[RPBE ΔSCF on r2SCAN+rVV10 geometries] clean Ru(0001) surface, surface Ru atom (bonded to 9 Ru, and to O of the adsorbate; 0.1 Å above the adsorbate-free surface's top heavy atom; one of 3 alike) beside adsorbed atomic O, surface coverage 0.99 nm⁻²: BE(Ru 3d5/2) relative to the Fermi edge with single-line experimental calibration = 279.97 eV, XPS chemical shift of Ru 3d5/2 from the substrate component = -0.03 eV